When MgCdCu₃Si in P6₃mc, No. 186 is calculated with HSE06 hybrid DFT (remark: doubtful), the DOS within ~0.4 eV of E_F is 0.177 states/eV per atom. We ran rev-vdW-DF2 on As substituting for Pd in Pd3In7 in Im-3m (1 in 12) (remark: doubtful) and found that its DOS within ~0.4 eV of E_F is 0.268 states/eV per atom. When Ca₃LaY₃Te₈ in R3̄m, No. 166 is calculated with r2SCAN+D3(BJ)-ATM, the DOS within ~0.4 eV of E_F is 0.321 states/eV per atom. When ruthenium on the rhodium site in Sr₂Rh₂Ga₃ in C2/m, No. 12 (1 of 8 replaced) is calculated with r2SCAN+rVV10 (remark: doubtful: the cells may differ in a second way, such as a distortion that only some of them made, so their differences needn't come from the stated change), the DOS within ~0.4 eV of E_F is 0.406 states/eV per atom. We ran HSE06 hybrid DFT on In substituting for W in hexagonal WC in P-6m2 (1 in 18) and found that its DOS within ~0.4 eV of E_F is 0.138 states/eV per atom. We ran r2SCAN+rVV10 on silver on the nickel site (next to 10 Cu and 2 Ni) in Ni₅Cu₇ in C2/m, No. 12 (1 of 15 replaced) and found that its DOS within ~0.4 eV of E_F is 1.012 states/eV per atom. When a neutral vacant iridium site (next to 2 Mg and 10 Zn) in Mg₂Ir₃Zn₆ in C2/m, No. 12 (periodic cell with 33 atoms) is calculated with r2SCAN meta-GGA, the DOS within ~0.4 eV of E_F is 0.369 states/eV per atom. We ran WC on Hf₂Ti₂Al₃ in Cmmm, No. 65 and found that its DOS within ~0.4 eV of E_F is 0.616 states/eV per atom. When ordered VSe₀.₅S₀.₅ in Pmc2₁, No. 26 is calculated with MS-B86bl, the DOS within ~0.4 eV of E_F is 0.771 states/eV per atom. We ran GGA-PBEsol on Ti2Sn in P63/mmc and found that its DOS within ~0.4 eV of E_F is 0.905 states/eV per atom. We ran GGA-PBEsol on a neutral ruthenium-on-platinum antisite in CaRuPtSi₂ in I4̄m2, No. 119 (periodic cell with 25 atoms) and found that its DOS within ~0.4 eV of E_F is 0.389 states/eV per atom. When Pt substituting for Ni (site 2 of 3) in MnFe5Ni6 in P4/mmm (16.7% Pt) is calculated with HSE06 hybrid DFT, the DOS within ~0.4 eV of E_F is 0.446 states/eV per atom, the spin polarisation near the Fermi level is -54.65 %, the cell spin magnetic moment is 22.91 μB and the maximum local spin moment is 3.872 μB.